DFT results

CdPdPt (C2/m) by optPBE-vdW => density of states within about 0.2 eV of the Fermi level 0.563 states/eV per atom
BaGe3Pt (I4mm) by PBEsol => density of states within about 0.2 eV of the Fermi level 0.331 states/eV per atom
LuZr3 (P-6m2) by r2SCAN => density of states within about 0.2 eV of the Fermi level 0.985 states/eV per atom, mean Fermi velocity 2.540 10⁵ m/s, Drude plasma energy (mean over directions) 2.902 eV, Drude plasma energy (in the basal plane) 3.265 eV, resistivity times mean free path, ρλ (mean over directions) 21.20 10⁻¹⁶ Ω m², resistivity times mean free path, ρλ (in the basal plane) 17.47 10⁻¹⁶ Ω m²
MgAuPtAl (F-43m), on the lattice of MgRhPtAl by rVV10 => density of states within about 0.2 eV of the Fermi level 0.275 states/eV per atom, mean Fermi velocity 11.72 10⁵ m/s
CoGeSi (F-43m) by LDA => density of states within about 0.2 eV of the Fermi level 0.419 states/eV per atom, mean Fermi velocity 6.654 10⁵ m/s, shear modulus (Hill average) 54.61 GPa, Young's modulus (Hill average) 147.1 GPa, elastic constant C11 218.7 GPa, elastic constant C12 131.2 GPa
B2 rhodium aluminide (Pm-3m) by r2SCAN+D3(BJ) => density of states within about 0.2 eV of the Fermi level 0.250 states/eV per atom, mean Fermi velocity 6.052 10⁵ m/s
CaCdGe (P4/nmm) by TPSS => density of states within about 0.2 eV of the Fermi level 0.214 states/eV per atom
AlSeZr (P4/nmm) by optB88-vdW => density of states within about 0.2 eV of the Fermi level 0.534 states/eV per atom
TaTiW2 (Imm2), in the TaW2Mo lattice by AM05 => density of states within about 0.2 eV of the Fermi level 0.888 states/eV per atom, mean Fermi velocity 4.369 10⁵ m/s
MgTaZn2 (Fm-3m) by HSE12 => density of states within about 0.2 eV of the Fermi level 0.659 states/eV per atom, mean Fermi velocity 4.293 10⁵ m/s, shear modulus (Hill average) 24.43 GPa, Young's modulus (Hill average) 67.97 GPa, elastic constant C11 108.9 GPa, elastic constant C12 101.8 GPa
ZnGePAs (R3m) by PBEsol => density of states within about 0.2 eV of the Fermi level 0.082 states/eV per atom, shear modulus (Hill average) 37.13 GPa, Young's modulus (Hill average) 94.75 GPa, elastic constant C11 132.7 GPa, elastic constant C12 57.95 GPa, elastic constant C13 30.62 GPa
CuIrW (P4/nmm), in the RuIrCu lattice by rSCAN => density of states within about 0.2 eV of the Fermi level 0.617 states/eV per atom
rock-salt titanium carbide (Fm-3m), uniaxial strain ε = +2% along [111] by PBEsol => density of states within about 0.2 eV of the Fermi level 0.152 states/eV per atom, mean Fermi velocity 5.441 10⁵ m/s, energy relative to the unstrained cell 4.993 meV/atom, uniaxial stress, positive in tension 8.342 GPa
1T-SiTe2 (P-3m1) by SCAN+rVV10 => density of states within about 0.2 eV of the Fermi level 0.412 states/eV per atom, mean Fermi velocity 5.475 10⁵ m/s
MAX-phase CGaMo2 by SCAN+rVV10 => density of states within about 0.2 eV of the Fermi level 0.511 states/eV per atom, energy relative to the R3m structure -1.61 meV/atom
CuGa2La (R-3m) by HSE06 => density of states within about 0.2 eV of the Fermi level 0.377 states/eV per atom, mean Fermi velocity 6.738 10⁵ m/s, shear modulus (Hill average) 46.72 GPa, Young's modulus (Hill average) 115.9 GPa, elastic constant C11 151.1 GPa, elastic constant C12 41.96 GPa